First-principles data

Formula  System  Method  Remark  In 1s binding energy shift in the initial-state approximation, relative to the In mean in the pristine film [eV]  Initial-state contribution to the In 1s binding energy shift, referenced to the same atom with no defect present [eV]
low-density amorphous InGaZnO4 (4.75 g/cm³)  In atom (bonded to 5 O; to 6 O without the defect; 2.52 Å from the defect) at an O vacancy (charge +2; the missing O was bonded to 2 In and 1 Zn; nearest metals In at 2.5 Å, Zn at 2.6 Å, In at 2.7 Å, Ga at 3.3 Å and Ga at 3.6 Å)  r2SCAN  not checked against measurements; a learned potential made the glass; the structure isn't a minimum in HSE06; includes a lasting rearrangement of the glass; without the cell's charged background, about 0.2 eV higher per unit of positive charge; with the core hole its sign may differ  -0.13  0.14